Computed values

sigma-phase Nb2Al / DFT-r2SCAN / phonon-limited resistivity at 300 K along the best direction in r2SCAN, with any correction for spin-orbit coupling: 118.95 μΩ cm
Ca2NiPd2 [Immm] / linear response in r2SCAN / electron-phonon coupling λ in r2SCAN: 0.11
HfMo2 [Fd-3m] / r2SCAN, from the optical spectrum / plasma energy of the free electrons: 5.13 eV
SiBrCl2 [C2/m] / strained cells' levels (r2SCAN, without spin-orbit coupling) / electrons' deformation potential: 0.8 eV
MgMnGe2O6 [C2/c] / Boltzmann equation in the hybrid HSE06 (remark: without scattering by spins) / ratio of the best direction's lattice thermal conductivity to the worst's at 300 K by the Boltzmann equation in HSE06: 1.93 / lattice thermal conductivity in its worst direction at 300 K by the Boltzmann equation in HSE06: 4.90 W/(m K) / mean lattice thermal conductivity in HSE06 at 300 K: 6.62 W/(m K)
MoCoB [Pnma] / DFT-r2SCAN / formation energy: -0.4 eV per atom
La3Ni2Ga3 [C2/m] / r2SCAN, for the best-conducting or the mean polarisation (remark: above a zero of ε1 at 0.37 eV that is too damped to count) / energy of the lowest plasmon for the best-conducting or the mean polarisation: 12.68 eV
Zr2N [P4_2/mnm] / r2SCAN, for the best-conducting or the mean polarisation (remark: above a zero of ε1 at 1.70 eV that is too damped to count) / energy of the lowest plasmon for the best-conducting or the mean polarisation: 14.61 eV
K3InSb2 [Ibam] / DFT-r2SCAN / density: 3.28 g/cm³ / energy above competing phases: -11 meV/atom / cohesive energy: 2.26 eV/atom
SrZn4Ge2 [Cmmm], (041) surface plane / DFT-r2SCAN / work function: 3.6 eV
ScTe5 [P-1] / DFT-r2SCAN / volume: 35 Å³ per atom
Sr2MgOsO6 [I4/m] / DFT-r2SCAN / magnetic moment: 0.2 μB per atom